First-principles data

formula, space group, system, theory, result
rhombohedral As1 B4 N2 P1, R3m, -1% uniaxial strain parallel to [0001], GFN1-xTB (tight binding), calculated band gap 0.41 eV
cubic Cu3 Li1 Te4 Ti1, P-43m, +4.5% (111) biaxial strain, GGA-PBEsol, volume 24.9 Å³ per atom
ThCr2Si2-type LaCo2Si2, -, -, GGA-PBEsol, "resistivity times mean free path, ρλ (along c) 8.892 10⁻¹⁶ Ω m²"
NiLi7, Fm-3m, on the lattice of NiAg7, LDA, density of states within about 0.2 eV of the Fermi level 0.433 states/eV per atom; largest spin moment on one atom 0.000 μB